Calculated properties

When the reaction Mo(cht)(CO)2* + H2 → Mo(cht)(CO)(H2)* + CO on amorphous Al2O3 with 7.2 OH per nm², carrying the product of Mo(cht)(CO)3 → Mo(cht)(CO)2* + CO (1.11 nm² cell, gas at 10 Pa) is calculated with transition-state theory on HSE06-D3(BJ)//r2SCAN+rVV10 (remark: not checked against measurements; one patch of a glass that a learned potential made; the ligand could probably leave far faster unaided; the slab has a lower form), the log10 of the net rate per site in s⁻¹ at 150 °C, ignoring competing reactions is -15.3, the log10 of the net rate per site in s⁻¹ at 250 °C, ignoring competing reactions is -11.4, the log10 of the net rate per site in s⁻¹ at 350 °C, ignoring competing reactions is -8.7 and the log10 of the net rate per site in s⁻¹ at 450 °C, ignoring competing reactions is -6.7.
When the reaction CH3CO* → CH3C* + O* on Cu(111) is calculated with rev-vdW-DF2 (remark: not checked against measurements), the ΔE of reaction with adsorbates at infinite separation is 0.90 eV.
When the reaction [C4H10O3Si]H* + Hf(NMe2)4 → [C4H10O3Si]Hf(NMe2)3* + HNMe2 (Hf(NMe2)4 = tetrakis(dimethylamido)hafnium) at a full inhibitor layer of butyltrihydroxysilane (bound by Si(nBu)(OH)3 + NH2* → SiC4H11O3* + NH3; 3.4 per nm²) on amorphous Si3N4 film surface with NH2 and NH site densities of 4.3 and 4.3 nm⁻², respectively (1.16 nm² supercell, gas pressure 10 Pa) is calculated with transition-state theory on r2SCAN+rVV10 (remark: not checked against measurements; its edge-sharing tetrahedra may be unusually reactive; one patch of a glass that a learned potential made; the slab has a lower form; with estimated vibrations), the log10 of the net rate per site in s⁻¹ at 150 °C, ignoring competing reactions is -3.9, the log10 of the net rate per site in s⁻¹ at 250 °C, ignoring competing reactions is -4.5 and the log10 of the net rate per site in s⁻¹ at 350 °C, ignoring competing reactions is -4.8.
When C on In's site at the coherent twin boundary on (111) in InP in F-43m (a rotation twin, charge +1) is calculated with r2SCAN (VASP) (remark: not checked against measurements; uncertain by about 0.005 eV from the potential step across the fault), the dopant segregation energy at the site closest to the fault plane, taken from the side of the polar fault with the lower dopant energy, negative values meaning segregation is favored is 0.053 eV and the minimum segregation energy over sites near the planar fault, for the side of the polar fault on which the defect has the lower energy, negative if bound to the fault is -0.034 eV.
We ran r²SCAN on the intrinsic SF on (111) in cubic boron nitride (BN) in F-43m, No. 216 (ε⊥ = +3% (tension positive), energies as enthalpies at the resulting constant normal stress) (remark: not checked against measurements) and found that its fault energy per unit area is 110 mJ/m².
We ran LC-ωPBE-D3(BJ)/SMD//B3LYP-D4 on the aqueous cleavage of the Si-O bond of Si(CH2SiH3)(OH)2-OSiH3 (a cluster model of a low-k film or a silane's monolayer) by H3PO4 (3 additional explicit H₂O, etchant at 1 mol L⁻¹, associative reaction path) (remark: this method missed its lab check) and found that its ΔG of the product complex vs. separated reactants (25 °C) is 20.0 kJ mol⁻¹.
We ran PBEsol on ruthenium at the Σ7 (321)[-111] symmetric tilt grain boundary in body-centered cubic molybdenum (area per solute atom of 0.93 nm²) (remark: the same calculation in r2SCAN missed its lab check) and found that its min E_seg vs. substitutional solute in bulk Mo (E_seg < 0: segregation favored) is -0.93 eV.
When H(i) in 2H-molybdenum diselenide in P63/mmc, No. 194 (μi = μi(pure element) for every species) is calculated with r2SCAN+rVV10 with HSE06 band edges (remark: not checked against measurements), the energy of defect formation with the Fermi level at the gap centre is 0.88 eV and the stable charge state q at midgap EF is 1 e.
We ran r2SCAN-D4//PBE0-D3(BJ) on the gas-phase reaction Sn(iPr-fmd)2 → Sn(iPr-fmd) + iPr-fmd (iPr-fmd: N,N'-diisopropylformamidinato) (remark: not checked against measurements) and found that its bond dissociation enthalpy, ΔH_298 is 286.4 kJ mol⁻¹.
We ran HSE06-D3(BJ)//r2SCAN+rVV10 on the reaction O-H* + Mo(PhEt)2 → O-Mo(PhEt)(PhEt·H)* (Mo(PhEt)2 = bis(ethylbenzene)molybdenum) at a full inhibitor layer of (dimethylamino)trimethylsilane (bound by SiMe3(NMe2) + H* → SiC3H9* + C2H7N; 2.8 per nm²) on amorphous SiO2 with 4.1 OH/nm² (slab cell with a surface area of 1.45 nm²) (remark: not checked against measurements; a spectator ligand has slipped on or left its metal; an unconfirmed saddle; one patch of a glass that a learned potential made; the slab has a lower form) and found that its saddle-point energy relative to the isolated reactants is 3.09 eV, its surface reaction barrier starting from the adsorbed state is 3.85 eV and its change in transition-state energy on inhibition, inhibited minus uninhibited, most favourable site on each surface is 3.19 eV.
We ran rev-vdW-DF2 on the rearrangement of Ti(NH3)I2* into Ti(NH2)(HI)I* on the N/Ti termination of TiN(100) (remark: this method puts whole depositions too far uphill) and found that its ΔE of reaction with adsorbates at infinite separation is 1.14 eV.
We ran scalar-relativistic r2SCAN on a pair of neutral Al and Y atoms in vacuum (different orbitals for different spins, lowest state found) and found that its excess of α over β electrons at an interatomic distance of 1.8 Å is 0.00, its excess of α over β electrons at an interatomic distance of 2 Å is 2 and its excess of α over β electrons at an interatomic distance of 2.2 Å is 2.
When an O atom (bonded to 1 In and 2 Ga; 2.81 Å from the defect) at interstitial H (charge -1; as a hydroxyl; nearest metals Ga at 2.4 Å, In at 2.5 Å, In at 2.8 Å, Ga at 2.9 Å and Ga at 3.0 Å) in non-crystalline In-Ga oxide of metal composition In:Ga = 1:2 is calculated with r²SCAN (remark: such values missed their lab check; a learned potential made the glass; it may ionize in a larger cell; metals trap two of the electrons, and in HSE06 such forms are almost never as stable as charge +1), the C_Q(¹⁷O) is 5.18 MHz and the quadrupole asymmetry parameter η is 0.74.
When the reaction Si-O + H2O → Si-OH + H-O of one molecule with one Si-O bond in amorphous organosilica (SiCOH) with a quarter of its siloxane linkages replaced by Si-CH2-Si (represented by Si32C16O48H32) (at a typical Si–O–Si linkage of 145°, breaking bond 1.63 Å, target Si bonded to 2 O and 2 C, leaving O to 2 Si) is calculated with PBE0-D3(BJ) on r2SCAN+rVV10 geometries (remark: barely checked against measurements; the glass is a bond-switching model; probably about 0.2 eV too low, to judge by coupled cluster on molecules), the ETS (vs. free gas + empty glass) is 1.50 eV and the reaction barrier measured from the molecule's most stable state beside the bond is 2.01 eV.
When the gas-phase reaction ZnMe(NiPr2) → ZnMe + NiPr2 is calculated with PBE0-D3(BJ), the d(Zn-N) to the leaving ligand in the reactant is 1.819 angstrom, the total Wiberg-Mayer bond order to the leaving ligand is 0.48, the relaxed force constant of the dissociating bond is 323 N/m, the Bader charge of the leaving ligand in the reactant is -0.54 e and the electronic dissociation energy to frozen fragments is 307 kJ mol⁻¹.
When the reaction of Ga(CH3)3 with SiH4 to form Ga(SiH3)(CH3)2 and CH4 in the gas phase is calculated with PBE0-D3(BJ)//ωB97X-D3(BJ) (remark: not checked against measurements), the 298 K reaction enthalpy is -33.1 kJ mol⁻¹.
When the (V(O) + Sn(In)) complex in monoclinic IGZO (InGaZnO4) in P2/m, No. 10 (ordered cation sublattice, sites In(6 O, d̄ = 2.19 Å) and O(3 In + 1 Zn, d̄ = 2.12 Å), M = 1 μB at q = +2 and 0 μB at q = +1) is calculated with HSE06 + one-dimensional multiphonon theory (remark: one charge is never the lowest (negative U); the pair isn't bound at some charges; such values missed their lab check badly, and real capture can be far faster), the direct multiphonon hole capture cross-section at room temperature, charge state +1 is 4.8e-22 cm², the direct multiphonon hole capture cross-section at 150 K, charge state +1 is 7.9e-24 cm², the direct multiphonon hole capture cross-section at 450 K, charge state +1 is 5.2e-21 cm², the nonradiative hole capture coefficient at room temperature, direct multiphonon emission, for a centre initially in charge state +1 is 3.9e-15 cm³/s and the local Arrhenius activation energy of the cross-section for capturing a hole at charge +1, near 300 K is 0.16 eV.
When an O atom (bonded to 3 In at 2.12 to 2.26 Å) in amorphous In-Ga-Zn-O (In:Ga:Zn = 5:1:3) (quenched, defect-free, sample ID 2) is calculated with LAK on r2SCAN geometries (remark: such values missed their lab check; a learned potential made the glass), the C_Q(¹⁷O) is 5.93 MHz.
When Ti2AlN in P63/mmc ((0001) top surface, current in that plane and perpendicular to [11-20], single crystal with fully diffuse surfaces) is calculated with r2SCAN + a Boltzmann size-effect model (remark: not checked against measurements; its bulk resistivity comes from a calculation that missed its lab check), the resistivity at 295 K for a film thickness of 5 nm is 22.2 μΩ·cm, the resistivity at 295 K for a film thickness of 10 nm is 18.9 μΩ·cm and the resistivity at 295 K for a film thickness of 20 nm is 17.3 μΩ·cm.
When orthorhombic OsSc3C4 in Immm, No. 71 (r²SCAN geometry, a < b < c setting) is calculated with HSE06, the ballistic-limit conductance per cross-sectional area, current crossing the (001) plane is 0.119 ×10¹⁵ S/m², the ballistic-limit conductance per cross-sectional area, current crossing the (100) plane is 0.298 ×10¹⁵ S/m², the ballistic-limit conductance per cross-sectional area, current crossing the (010) plane is 0.629 ×10¹⁵ S/m², the ballistic-limit conductance per cross-sectional area, current crossing the (110) plane is 0.438 ×10¹⁵ S/m², the ballistic-limit conductance per cross-sectional area, current crossing the (101) plane is 0.290 ×10¹⁵ S/m² and the ballistic-limit conductance per cross-sectional area, current crossing the (011) plane is 0.594 ×10¹⁵ S/m².
We ran r2SCAN on HSE06 geometries on the (V(O) + C(O)) complex in orthorhombic hafnium oxide (HfO2) in Pca21, No. 29 (charge -1, spin 1/2, on the O site with 3 Hf at a mean 2.10 Å and the O site with 4 Hf at a mean 2.18 Å, about C1 symmetry, nucleus: Hf with 6 O at 2.09 to 2.29 Å and 1 C at 2.13 Å, 6.33 Å from the atom with the most spin) (remark: hardly checked against measurements for such a metal; this charge is never the stable one; the electron may be partly the host's own; the orbital term is left out, and may be large; the isotropic part lacks core polarization) and found that its isotropic hyperfine coupling constant of ¹⁷⁷Hf is 46.8 MHz and its axial part (A∥ − A_iso)/2 of the ¹⁷⁷Hf hyperfine tensor is 1.55 MHz.
We ran PBEsol on r2SCAN geometries on Ag on W's site in amorphous WSi2 (mean over sites) (remark: not checked against measurements; a learned potential made the glass; some hops differ from the host atom's; sites were chosen for an easy hop of the host's atom) and found that its solute–vacancy binding energy for an adjacent W vacancy (positive = attraction) is 0.47 eV.
We ran r²SCAN on an O atom (bonded to 3 In and 1 Ga; 3.84 Å from the defect) at interstitial H (charge -1; as a hydroxyl; nearest metals Zn at 2.2 Å, In at 2.4 Å, In at 2.6 Å, In at 2.7 Å and Ga at 3.0 Å) in amorphous In-Ga-Zn oxide (In:Ga:Zn = 3:1:2) (remark: not checked against measurements; a learned potential made the glass; metals trap two of the electrons, and in HSE06 such forms are almost never as stable as charge +1; without the cell's charged background, about 0.2 eV higher per unit of positive charge; with the core hole its sign may differ) and found that its initial-state contribution to the O 1s binding energy shift from the average over O atoms in the defect-free film is -0.09 eV and its O 1s binding energy shift in the initial-state approximation, relative to the same atom without the defect is -0.46 eV.
We ran B3LYP-D4/C-PCM on the second intermediate in the aqueous cleavage of the Ge-O bond of Ge(OH)3-OGeH3 (a cluster model of GeO2) by water (3 further explicit waters, in pure water, associative path; at this point: adduct) and found that its r(Ge–O_leaving) is 1.838 angstrom.
We ran HSE06+rVV10 on r2SCAN+rVV10 geometries on Pd on free-standing pristine graphene under +4% biaxial strain (tensile) (remark: the same calculation in r2SCAN+rVV10 missed its lab check) and found that its maximum binding energy over all sites, relative to the free atom (positive = bound) is 1.44 eV and its transition-state energy relative to the isolated atom, for passage through the sheet is 8.45 eV.
When the reaction SiH2Cl2(g) → SiHCl2* + H* (dissociative adsorption) at two bonded surface atoms (bare Ge and bare Ge) on hydrogen-passivated silicon (110) surface outside the reaction site (lateral cell area of 1.25 nm²) is calculated with transition-state theory on HSE06-D3(BJ)//r2SCAN+rVV10 with a ωB97M-V cluster correction (remark: r2SCAN+rVV10 missed its lab check on barriers), the log10 k (s⁻¹) for barrier crossing from the adsorbed state, 800 °C is 7.9 and the log10 k (s⁻¹) for barrier crossing from the adsorbed state, 1000 °C is 8.5.
We ran harmonic transition-state theory on rev-vdW-DF2 on the reaction CH3* → CH2* + H* on Rh(111) precovered with 7.9 CH3 per nm² (1.01 nm² cell) (remark: this method missed its lab check on clean surfaces' barriers; the layer rearranges into a higher form than its reference, and a lower one may exist; the search may have missed a lower arrangement of the layer) and found that its base-10 logarithm of the forward reaction rate constant in s⁻¹ at 200 °C is 9.4, its base-10 logarithm of the forward reaction rate constant in s⁻¹ at 300 °C is 10.0, its base-10 logarithm of the forward reaction rate constant in s⁻¹ at 400 °C is 10.5 and its log10 of the site-normalized backward rate constant in s⁻¹ at unit coverages, 300 °C is 10.5.
When a Si dangling bond (backed by two C and one N) near the interface of nitrided SiO2 on 4H-SiC(11-20) (0.6 Å into the 4H-SiC from interface 1, total charge 0, reaction: Si• + HF → Si-F + H) is calculated with RPBE (remark: one path at one site in one model; not checked against measurements), the forward energy barrier is 0.67 eV.
When RuH(PF3)4⁻(g) → RuH(PF3)3(g) + PF3⁻(g) is calculated with ωB97M-V//ωB97X-D3(BJ) (remark: not checked against measurements), the reaction energy for dissociation at 0 K is 5.54 eV.
When the gas-phase dissociation WCp(CO)(NO)⁺ → WCp(NO) + CO⁺ is calculated with ωB97M-V//ωB97X-D3(BJ) (remark: not checked against measurements; the double hybrid and the other functionals disagree; a ground state's spin is unsure; spin-contaminated), the reaction energy for dissociation at 0 K is 9.51 eV.
When single Sb atom on freestanding 1H-NbS2 monolayer with one S vacancy in the top S layer (activated state for permeation through the membrane) is calculated with rev-vdW-DF2, the signed height from the midplane of the layer, positive above is 0.65 angstrom, the q_Bader(Sb) is 0.00 e, the Hirshfeld spin moment of Sb is 0.00 μB, the total magnetic moment is 0 μB, the minimum Sb–S separation is 2.47 angstrom and the minimum Sb–Nb separation is 2.66 angstrom.
We ran DD-RSH-CAM on Ru(i) in trigonal yttrium oxyfluoride and found that its nearest-neighbour Ru–O distance, charge state -2 is 2.14 angstrom.